Calculated properties

1. Σ7 (321)[-111] symmetric tilt boundary in fcc Au doped substitutionally with Bi, one Bi per 0.32 nm² of grain boundary, 0 K tensile test along the boundary normal without Poisson contraction, 44-site bicrystal, smallest width 5.1 Å, boundary separation 12 Å, strain referenced to the pristine bicrystal length, tensile positive: PBEsol normal stress (at 0% strain) -4.0 GPa, normal stress (at 3% strain) 1.6 GPa, normal stress (at 6% strain) 5.8 GPa, normal stress (at 9% strain) 8.4 GPa, normal stress (at 12% strain) 9.7 GPa, normal stress (at 12.75% strain) 10.0 GPa
2. lone Cu ad-atom on Ag(100): transition-state theory on RPBE with r2SCAN+rVV10's prefactor (remark: the same calculation in r2SCAN+rVV10 missed its lab check on barriers; the prefactor is assumed, and may be tenfold off) rate per path of exchange with a surface atom (25 °C) 1.7e+06 s⁻¹, rate per path of exchange with a surface atom (100 °C) 3.2e+07 s⁻¹, rate per path of exchange with a surface atom (250 °C) 9.2e+08 s⁻¹, rate per path of exchange with a surface atom (400 °C) 5.9e+09 s⁻¹
3. SiHMe3 adsorbed on hydroxylated wurtzite ZnO(10-10), with 3.0 terminal OH, 3.0 bridging OH and 3.0 H2O per nm², adsorbed without dissociation, 0.75/nm²: r2SCAN+rVV10 shortest nonbonded distance from adsorbate H to surface Zn 2.82 Å
4. O vacancy near the nitrided SiO2/Si(001) interface, 1.1 Å into the a-SiO2 layer from interface 1, bonded to 2 Si, EF at EV(Si), reference: O2 molecules: HSE06 (remark: one site in one model; not checked against measurements) formation energy (charge +2) 7.96 eV, formation energy (charge +1) 7.71 eV, formation energy (charge 0) 5.33 eV
5. alpha-quartz SiO2, Mg_Si-V_O pair, spin-polarized, total moment 1 μB at charge state +1 and 0 μB at charge state 0: HISS mass-weighted displacement ΔQ between the charge states (+1/0) 2.56 amu^½ Å, largest displacement of an atom between the charge states (+1/0) 0.24 Å
6. hexagonal La2O3(0001), initially bare, with 5.8 O per nm² each replaced by 2 Br, reaction O(surface) + 2 HBr(g) → 2 Br(surface) + H2O(g), 1.20 nm² surface cell: r2SCAN+rVV10 (remark: not checked against measurements; a rebuilt layer, which a real surface needn't reach) mean reaction energy (from zero up to this coverage) -3.03 eV, mean reaction energy (from 3.3 per nm² up to this coverage) -3.00 eV
7. reaction Sc(Me-amd)Cp2* → Sc(cyclo[CCHCHCHCH])(Me-amd)(Cp)* + H* on Al/Sc-terminated Al3Sc(111) precovered with 2.0 Me-amd per nm², 2.03 nm² cell, Me-amd: N,N'-dimethylacetamidinate: r2SCAN+rVV10//rev-vdW-DF2 (remark: the same calculation in rev-vdW-DF2 missed its lab check on clean surfaces' barriers) activation barrier from the adsorbed reactant 1.46 eV
8. thermal ALD of Cu on Cu(111) from Cu(hfac)(cod), then CH3CH2OH, doses: 10 Pa for 2 s then 100 Pa for 10 s, with 5 s purges, cod: 1,5-cyclooctadiene, hfac: hexafluoroacetylacetonate: a mean-field microkinetic model on r2SCAN+rVV10//rev-vdW-DF2 (worse than guessing on published processes) (remark: this model missed its lab check; the precursor already loosens a ligand as it lands; the model has no sink for the precursor's carbon, so any that stays limits growth; unlimited, CVD-like growth from an endless supply of gas, with solid C favoured; not yet steady) net Cu growth per cycle (100 °C) 2.7 atoms/nm²
9. 4H-SiC, Mg_Si-Ti_Si pair, 4H polytype, charge 0, spin 1, on the quasi-cubic site of Si and the quasi-cubic site of Si, about C1 symmetry, nucleus: Ti with 4 C at 1.91 to 2.03 Å, part of the defect, 4.98 Å from the atom with the most spin: DD-PBE0 on HSE06 geometries (remark: the ground state is unsure) net spin on the atom (in its Voronoi cell) 0.036 electrons
10. cubic BN (F-43m) with C on 1.56% of the B sites (1.3×10²¹ cm⁻³), periodic array of neutral dopants, at the undoped r2SCAN lattice, site symmetry 3m, no spin-orbit coupling: LAK on r2SCAN geometries (remark: not checked against measurements) shift on doping of the lowest level into which the conduction band edge splits (minority spin) -0.360 eV, spectral weight of the lowest level into which the conduction band edge splits (minority spin) 25 %, shift on doping of the second-lowest level into which the conduction band edge splits (minority spin) 0.021 eV, spectral weight of the second-lowest level into which the conduction band edge splits (minority spin) 66 %, shift on doping of the third-lowest level into which the conduction band edge splits (minority spin) 0.784 eV, spectral weight of the third-lowest level into which the conduction band edge splits (minority spin) 8 %
11. gas-phase reaction HfEt(OMe)3 → Hf(OMe)3 + Et: ωB97M-V//PBE0-D3(BJ) (remark: not checked against measurements) Gibbs energy of reaction at 700 K and 1 bar 163 kJ/mol
12. an N vacancy near the interface of HfO2 on GaN(0001), 1.5 Å into the GaN from interface 1, the Ga face, (0001), of GaN against HfO2, total charge +2, reaction: H in the N vacancy → the vacancy + H on a nearby anion: HSE06 (remark: one path at one site in one model; an end point may not be fully relaxed; the path dips below its start; the reactants have a lower arrangement; the products have a lower arrangement; not checked against measurements) reaction energy (final less initial state) 1.09 eV
13. amorphous In-Ga-Zn oxide (In:Ga:Zn = 3:2:1), O atom (bonded to 2 Ga and 1 Zn; 2.99 Å from the defect) at interstitial H (charge -1; as H on metal; nearest metals Zn at 1.7 Å, Zn at 1.8 Å, Ga at 3.1 Å, Zn at 3.1 Å and Ga at 3.2 Å): HSE06 on r2SCAN geometries (remark: such values missed their lab check; a learned potential made the glass; usually not the lowest form at this charge) quadrupole coupling C_Q of ¹⁷O 6.25 MHz
14. the reaction Ir(acac)(CO)2* → Ir(CO)2* + acac* on Ir(211) precovered with 1.6 acac per nm², 1.82 nm² cell, acac: acetylacetonate: rev-vdW-DF2 (remark: this method missed its lab check on clean surfaces' barriers; the layer has a lower arrangement that the search missed; the barrier may be too high, as the path starts above the reactants' lowest state; the layer rearranges into a higher form than its reference, and a lower one may exist; the search may have missed a lower arrangement of the layer) energy of the transition state relative to the gas-phase reactant -3.09 eV, energy of the transition state less that on the clean surface, both relative to the gas 1.21 eV
15. wurtzite AlN, P_Al center, M_tot = 1 μ_B at q = +1, M_tot = 0 μ_B at q = 0, metastable state at q = +1: DD-r2SCAN (remark: one charge is never the lowest (negative U)) transition level above valence band (+1/0) 3.74 eV, transition level below conduction band (+1/0) 2.91 eV
16. EtSH adsorbed on bare diamond(100), with symmetric dimers (2×1), coverage 0.99 per nm², intact: RPBE-D3//r2SCAN+rVV10 (remark: the same calculation in r2SCAN+rVV10 missed its lab check; at best metastable, as a reacted form is lower in r2SCAN+rVV10) adsorption energy (negative if bound) -0.43 eV
17. monoclinic ZrO2 [P21/c], La on Zr's site next to N on O's site, charge +1, spin 1/2, on the O site with 3 Zr at a mean 2.09 Å, about C1 symmetry, nucleus: Zr with 6 O at 2.06 to 2.29 Å and 1 N at 2.31 Å, 2.31 Å from the atom with the most spin: r2SCAN on HSE06 geometries (remark: the isotropic part is numerically unsure by about 3 MHz; the isotropic part lacks core polarization; in a test radical the isotropic part was over 25% off the all-electron value) isotropic ⁹¹Zr hyperfine coupling a 10.8 MHz
18. reaction Ni(iPr-dad)2* → Ni(CH3CH(CH3)NCHCHNC(CH3)CH3)(iPr-dad)* + H* on Ni/Si-terminated NiSi(111) precovered with 3.9 I per nm², 1.54 nm² cell, iPr-dad: 1,4-diisopropyl-1,4-diazabutadiene: harmonic transition-state theory on rev-vdW-DF2 (remark: this method missed its lab check on clean surfaces' barriers; may be too fast, as any rise to the separated fragments isn't counted) log10 of the forward rate constant in s⁻¹ (200 °C) 6.6, log10 of the forward rate constant in s⁻¹ (300 °C) 7.4, log10 of the forward rate constant in s⁻¹ (400 °C) 8.0
19. isolated platinum adatom on the (0001) surface of ruthenium subjected to 3% tensile biaxial strain: r2SCAN+rVV10 distance to the nearest Ru atom (at its lowest site) 2.50 Å, height above the clean surface's outermost atom (at its lowest site) 1.76 Å, Bader charge (at its lowest site) -0.44 e, magnitude of its Hirshfeld spin moment (at its lowest site) 0.02 μB
20. bare cubic TaN(100), distorted, C atom (bonded to N and 3 C; one of 2 alike) of intact adsorbed W(NtBu)2(NMe2)2, coverage 0.65 per nm²: r2SCAN ΔSCF on r2SCAN+rVV10 geometries (remark: its lab check passed, but had no case like this; the thin slab distorts; the surface is metastable, as it has a lower form; the slab is probably too thin, so it may be 0.4 eV off; at best metastable, as a reacted form is lower; a bond of the surface opens; the hole is probably overscreened in this small cell; a charge-transfer final state, so the main line may lie higher) core-level C 1s binding energy (from the Fermi level, calibrated to one measured line) 286.81 eV
21. the reaction MoOCl3* → MoCl3* + O* on Mo(110) precovered with 10.7 NH per nm², 1.12 nm² cell: r2SCAN+rVV10//rev-vdW-DF2 (remark: the same calculation in rev-vdW-DF2 missed its lab check on clean surfaces' barriers; the layer rearranges into a higher form than its reference, and a lower one may exist; further bonds break past the saddle) energy of the transition state relative to the gas-phase reactant -2.05 eV, energy of the transition state less that on the clean surface, both relative to the gas 3.15 eV
22. the gas-phase dissociative electron attachment e⁻ + Sc(OAc)3 → Sc(OAc)2⁻ + OAc: B2GP-PLYP-D3(BJ)//ωB97X-D3(BJ) (remark: not checked against measurements) thermochemical threshold energy at 0 K 5.75 eV
23. sphalerite-structure Al0.75Sc0.25N:(Mg,Zr) with 2.08 at.% Mg and 2.08 at.% Zr relative to all cations, 0 GPa, Al34Sc12ZrMgN48 quasirandom supercell, single configuration: LDA (remark: not checked against measurements) lattice constant a 4.476 Å
24. prereaction complex for the ligand exchange SiF3CH3(g) + Al(CH3)3(g) → SiF2(CH3)2(g) + Al(CH3)2F(g), singlet state: PW6B95-D3(BJ)//ωB97X-D3(BJ) (remark: not checked against measurements) enthalpy at 298 K relative to the separated reactants -28.3 kJ/mol
25. bare Pt(111), ordered monolayer of the phosphonic acid C6H6F9O3P (R-PO(OH)2 → RPO3H* + ½ H2, R = 1H,1H,2H,2H-perfluorohexyl), 3.75 molecules per nm², 1 per cell: r2SCAN+rVV10 on rev-vdW-DF2 geometries (remark: this kind of calculation missed its lab check; such changes were mostly too negative) change in work function on coating 0.06 eV
26. Mo(110)/wz-Ga0.67Sc0.33N(0001)/Mo(110) heterostructure under short-circuit conditions, 8 cation planes thick, ordered alloy with zigzag chains of the rarer cation, bcc Mo strained to fit the film, single domain, at the interface that the polarization points toward: r2SCAN+rVV10 (remark: not checked against measurements; the electrode is strained by up to 5.2%; an interface reacted; the film reconstructed here) areal density of contacts from the film's Sc to the electrode's Mo 10.6 per nm², shortest length of contacts from the film's Sc to the electrode's Mo 2.83 Å, mean length of contacts from the film's Sc to the electrode's Mo 3.47 Å
27. Cu on Ga's site near the interface of amorphous Al2O3 on amorphous InGa3Zn2O8, 0.4 Å into the amorphous InGa3Zn2O8 from interface 1, at a site bonded to 4 O: HSE06 (remark: one site in one model; the glass itself may hold the carrier; not converged with the cell's size; includes rebonding) vertical level above valence band of amorphous InGa3Zn2O8 (charge -2 to -1) 1.20 eV, relaxation energy after the vertical transition (charge -2 to -1) 1.55 eV, mass-weighted displacement ΔQ between the charge states (-1/-2) 21.0 amu^½ Å
28. single bromine atom on a pristine suspended single-layer 1H-WSe2 membrane: HSE06-D3(BJ) on r2SCAN+rVV10 geometries (remark: barely checked against measurements) binding energy (at its deepest site, against the free atom, positive if bound) 0.85 eV, energy relative to ½ Br2 (at its deepest site) 0.30 eV
29. hydroxylated β-Ga2O3(010), with 5.8 terminal OH and 5.8 bridging OH per nm², surface O atom (bonded to Ga, and to Ta of the adsorbate; accepting an H bond from O; 0.4 Å below the adsorbate-free surface's top heavy atom) beside the adsorbed product of the step O-H* + Ta(NMe2)5 → O-Ta(NMe2)4* + HNMe2, coverage 0.73 per nm²: r2SCAN on r2SCAN+rVV10 geometries (remark: the product may have lower forms) Bader charge of O (ground state) -1.26 e, Bader charge of O (with the core hole, counting its charge) -0.77 e
30. uncovered Co(0001) surface, reaction ZnEt* → Zn* + Et* (further dissociation; following ZnEt2 → ZnEt* + Et*; the grafted Zn is bonded to three Co of the surface), 0.84 nm² surface cell: rev-vdW-DF2//r2SCAN+rVV10 (remark: not checked against measurements) reaction energy 0.23 eV, reaction energy (to the product, at the best site found) 0.11 eV
31. Σ3 (112)[1-10] symmetric tilt grain boundary in CsCl-type NiAl, elongated normal to the grain boundary at 0 K with transverse dimensions constrained, 44-site bicrystal of least width 4.0 Å, boundaries separated by 13 Å, 450 eV plane-wave cutoff, strain based on the clean bicrystal's length, positive values tensile: RPBE normal stress (at 15.75% strain) 18.9 GPa
32. Rh(111) (clean surface), Cl atom (bonded to W; one of 2 alike) of intact adsorbed WCl6, θ = 1.01 nm⁻²: r2SCAN ΔSCF on r2SCAN+rVV10 geometries (remark: its lab check passed, but had no case like this; at best metastable, as a reacted form is lower; a charge-transfer final state, so the main line may lie higher) core-level Cl 2p3/2 binding energy (from the Fermi level, calibrated to one measured line) 197.39 eV